| Crystal | System | Theory | E_kin,⊥(NH) at t = 4.46 fs [eV] | E_kin,⊥(NH) at t = 9.73 fs [eV] | E_kin,⊥(NH) at t = 16.45 fs [eV] | E_kin,⊥(NH) at t = 24.87 fs [eV] | E_kin,⊥(NH) at t = 35.13 fs [eV] | E_kin,⊥(NH) at t = 47.59 fs [eV] |
|---|---|---|---|---|---|---|---|---|
| β-Si3N4(0001) with 6.0 F and 6.0 NH per nm² | recoil ejection of NH from the surface, 12.06 eV of recoil energy imparted along the outward normal to the entire NH moiety, attached via 2 N–Si bonds with its N lying 1.32 Å beneath the topmost atom, 1.50 nm² simulation cell, 0 K, single run | r2SCAN molecular dynamics | 9.82 | 5.86 | 3.36 | 2.15 | 1.53 | 0.77 |